Computed values

crystal	symmetry	method	result
Cu2Al2Te3Se	#5	r2SCAN+rVV10	Te a-axis RMS displacement at 298 K 0.100 angstrom; Te rms displacement from equilibrium along b, ⟨u_b²⟩^(1/2), at 298 K 0.099 angstrom; root-mean-square displacement of tellurium along the c axis at 298 K 0.098 angstrom; Se a-axis RMS displacement at 298 K 0.095 angstrom; Se rms displacement from equilibrium along b, ⟨u_b²⟩^(1/2), at 298 K 0.098 angstrom; root-mean-square displacement of selenium along the c axis at 298 K 0.100 angstrom
CuMn2GeS4	I-42m	DFT-r2SCAN	root-mean-square displacement of sulfur along the c axis at 298 K 0.124 angstrom; root-mean-square displacement of sulfur perpendicular to the c axis at 298 K 0.122 angstrom
BaAg2GeSeS3	#1	r2SCAN+rVV10	Ag a-axis RMS displacement at 298 K 0.167 angstrom; Ag rms displacement from equilibrium along b, ⟨u_b²⟩^(1/2), at 298 K 0.168 angstrom; root-mean-square displacement of silver along the c axis at 298 K 0.179 angstrom; Ba a-axis RMS displacement at 298 K 0.115 angstrom; Ba rms displacement from equilibrium along b, ⟨u_b²⟩^(1/2), at 298 K 0.114 angstrom; root-mean-square displacement of barium along the c axis at 298 K 0.108 angstrom
CuNi2TeO6	#1	r2SCAN+U	Cu a-axis RMS displacement at 298 K 0.069 angstrom; Cu rms displacement from equilibrium along b, ⟨u_b²⟩^(1/2), at 298 K 0.069 angstrom; root-mean-square displacement of copper along the c axis at 298 K 0.070 angstrom; Ni a-axis RMS displacement at 298 K 0.065 angstrom; Ni rms displacement from equilibrium along b, ⟨u_b²⟩^(1/2), at 298 K 0.065 angstrom; root-mean-square displacement of nickel along the c axis at 298 K 0.067 angstrom